Calculated properties

When La2Pd2Ag (Cmmm, no. 65) ((001) in-plane biaxial strain of -2%) is calculated with r²SCAN, the distance from La to its farthest first-shell neighbor is 3.442 Å and the εzz (z normal to the (001) plane) is 1.960 %.
We ran HSE on Ag3LaGa2O6 (C2/m, no. 12) (remark: doubtful) and found that its harmonic mean of the directional hole effective masses is 1.324 m_0.
We ran r2SCAN+D3(BJ) on CF5NS2 (P-1, no. 2) (+2% equibiaxial strain in (100), other strain components zero) (remark: doubtful) and found that its harmonic mean of the directional hole effective masses is 5.810 m_0.
We ran r²SCAN on TaCoNiTi (F-43m, no. 216) and found that its heat of formation is -0.2 eV per atom.
When PbGe3SSe3 (Cm) is calculated with PET-OMat-S (machine-learned potential), the heat of formation is -0.3 eV per atom.
When CsAuC2 (P4_2/mmc, no. 131) is calculated with B1WC, the cell volume per atom is 29 Å³ per atom.
When Ba2Al2O5 (P4/mmm, no. 123) (P = 20 GPa) is calculated with WC, the average electron effective mass is 0.60 m_0.
We ran HSE06+BSE on SiP2O6F2 (P-3, no. 147) ((0001) in-plane biaxial strain of +1.5%) and found that its binding energy of the lowest zero-momentum exciton is 1.425 eV and its n at 589 nm including e–h interaction is 1.603.
We ran N12-SX on KBaHgSb (P42/mmc) and found that its median photon energy hν for optical transitions is 2.191 eV.
We ran r2SCAN+SOC on LaTiAl2O6 (P4/mmm) and found that its calculated electronic band gap is 0.0 eV.
When C10H8Br2Cl2N2Pd (P-1, no. 2) (P = 2 GPa) is calculated with PET-MAD-S 1.6+D3(BJ) (machine-learned potential), the lowest zone-center optical phonon frequency (negative if imaginary) is 44.26 cm-1.
When LiHg2InSe2S2 (P-4, no. 81) (+2% equibiaxial strain in (001), other strain components zero) is calculated with r²SCAN, the harmonic mean of the directional hole effective masses is 0.340 m_0, the elastic strain energy is 5.609 meV atom⁻¹ and the avg. in-plane stress (+ = tension) is 1.770 GPa.
When ordered Mg0.5Cd0.5Sn2O3 (Pm, no. 6) is calculated with rev-vdW-DF2, the heat of formation is -1.5 eV per atom.
We ran r²SCAN on Ti2CoVSi2 (R3m, no. 160) and found that its cell volume per atom is 14 Å³ per atom.
When MgRuCo2C (P4/mmm, no. 123) ((001) in-plane biaxial strain of -3%) is calculated with PBEsol+DMFT, the maximum PM-phase persistent d-shell moment is 0.439 μB, the instantaneous d-shell moment (maximum over sites) is 1.459 μB and the quasiparticle mass renormalization is 1.770.
We ran AM05 on Os4Pd5 (I4/mmm) and found that its near-Fermi-level density of states (DOS, window half-width ≈ 0.2 eV) is 1.115 states/eV per atom.